Simulation summary

According to LAK, C15 Al2Ca (Fd-3m) (remark: not checked against measurements) has a Sharvin conductance per unit area through the (001) plane of 0.649 ×10¹⁵ S/m², a Sharvin conductance per unit area through the (110) plane of 0.642 ×10¹⁵ S/m², a Sharvin conductance per unit area through the (111) plane of 0.598 ×10¹⁵ S/m² and an orientation-averaged ballistic conductance per unit area of 0.641 ×10¹⁵ S/m².

At the RPBE level, PRh2 (Fm-3m) (remark: not checked against measurements) shows a Sharvin conductance per unit area through the (001) plane of 0.780 ×10¹⁵ S/m², a Sharvin conductance per unit area through the (110) plane of 0.750 ×10¹⁵ S/m², a Sharvin conductance per unit area through the (111) plane of 0.761 ×10¹⁵ S/m² and an orientation-averaged ballistic conductance per unit area of 0.761 ×10¹⁵ S/m².

According to HSE06, MoNiP (P-62m) (r2SCAN structure) has a Sharvin conductance per unit area through the (0001) plane of 0.420 ×10¹⁵ S/m², a Sharvin conductance per unit area through the (10-10) plane of 0.450 ×10¹⁵ S/m², a Sharvin conductance per unit area through the (11-20) plane of 0.450 ×10¹⁵ S/m² and a Sharvin conductance per unit area through the (10-11) plane of 0.440 ×10¹⁵ S/m².

At the r²SCAN level, CuGe4Zr2 (Cmcm) (r2SCAN structure, axes c < a < b) shows a Sharvin conductance per unit area through the (001) plane of 0.371 ×10¹⁵ S/m², a Sharvin conductance per unit area through the (100) plane of 0.396 ×10¹⁵ S/m², a Sharvin conductance per unit area through the (010) plane of 0.178 ×10¹⁵ S/m², a Sharvin conductance per unit area through the (110) plane of 0.395 ×10¹⁵ S/m², a Sharvin conductance per unit area through the (101) plane of 0.349 ×10¹⁵ S/m² and a Sharvin conductance per unit area through the (011) plane of 0.370 ×10¹⁵ S/m².